DFT results

Compound & Space group & Case & Functional & Remark & Result \\
\hline
Ca-La-Ir compound CaLa$_{2}$Ir & - & (11$\bar{2}$0) slab, thickness ≈ 8 Å, indices referred to the ordered cell & hybrid DFT (HSE06) & - & DOS within ~0.2 eV of E$_{F}$ 0.850 states/eV per atom \\
NbAu2 & P6/mmm & Co substituting for Au, 1 in 18 & hybrid DFT (HSE06) & doubtful & energy of substitution 1.1 eV \\
MgHg3S3Se & R3m & (11-20) surface, 8.3 Å film & HISS+SOC & - & theoretical smallest valence-to-conduction band gap at the same k-point 2.215 eV \\
CuGeAsS & R3m & (11-20) surface, 9.6 Å film & DFT (r2SCAN) & - & avg. NN distance r$_{NN}$ 2.270 Å; z$_{max}$ − z$_{min}$ of the slab's atomic positions 8.141 Å; minimum atomic pair distance r$_{min}$ 2.168 Å \\